First-principles data

The Cu-N pair (Cu on Ir's site and interstitial N) in Ir (Fm-3m) (108-site supercell, 3.20 Å apart, sharing 2 host neighbours, N beside 4 Ir) was studied in RPBE on rescaled r²SCAN geometries (remark: not checked against measurements), where its E_bind (> 0 attractive, < 0 repulsive) equals 0.091 eV.